Computed values

Task: estimate the transition-state theory on ωB97M-V//r²SCAN+rVV10 result for the reaction O-H* + O-Ni(C5H5)* → (O)2Ni* + CpH (later ligand exchange; following O-H* + NiCp2 → O-Ni(C5H5)* + CpH; the grafted Ni is bonded to one O and one OH of the surface) on amorphous SiO$_2$ with 4.1 OH/nm² (1.45 nm² cell) (remark: r2SCAN+rVV10 missed its lab check on barriers; a higher saddle may lie on the way; a lower path may exist; one patch of a glass that a learned potential made; the products lie above the transition state).
Answer: log10 of the rate coefficient for crossing the barrier, in s⁻¹, at 100 °C -4.2, log10 of the rate coefficient for crossing the barrier, in s⁻¹, at 200 °C -0.6, log10 of the rate coefficient for crossing the barrier, in s⁻¹, at 300 °C 1.7 and log10 of the rate coefficient for crossing the barrier, in s⁻¹, at 400 °C 3.4